CaZnCdGaAl in C2 by r2SCAN meta-GGA -> average nearest-neighbor distance around Cd (CN = 5) 2.723 Å